Calculated properties

crystal; method; shortest interfacial Ta–N bond, adsorbate Ta to surface N [angstrom]; nearest-neighbour distance from adsorbate Ta to surface Ta [angstrom]; shortest interfacial F–Ta bond, adsorbate F to surface Ta [angstrom]; max. Ta-F bond length (adsorbate) [angstrom]; length of the Ta–N bond in the adsorbed state [angstrom]; max. N-H bond length (adsorbate) [angstrom]
Ta(NH3)F4* on the N-terminated ε-TaN(10-11) surface; rev-vdW-DF2; 2.12; 2.80; 2.08; 2.23; 2.33; 1.03